First-principles data

When monoclinic Ge2STe [Cm] ((100)-plane biaxial strain: -1.5%) is calculated with MACE-MPA-0 (machine-learned potential), the average volume per atom is 25 Å^3/atom. When orthorhombic Ti2CdPb [Pmmm] is calculated with DFT (PBEsol), the average volume per atom is 19 Å^3/atom. We ran PET-OMAD-S (machine-learned potential) on Ge5Si7 [P3m1] (-2% uniaxial strain along [1-100]) and found that its average volume per atom is 21 Å^3/atom. When SrPbTi2O6 [P4/mmm] (+1.2% biaxial strain in the (001) plane) is calculated with DFT (PBE), the average volume per atom is 13 Å^3/atom. We ran RPBE on monoclinic PtPdNi2Si4 [Pm] ((010)-plane biaxial strain: -1.2%) and found that its average volume per atom is 14 Å^3/atom. We ran DFT (PBE) on rhombohedral KNbS3 [R3m] and found that its average volume per atom is 24 Å^3/atom. We ran PET-OMat-S+D3(BJ) (machine-learned potential) on orthorhombic AlB7N8 [Imm2] (under 8 GPa) and found that its average volume per atom is 8 Å^3/atom. We ran DFT (r2SCAN) on trigonal SnSi2Ge3 [P3m1] and found that its average volume per atom is 24 Å^3/atom.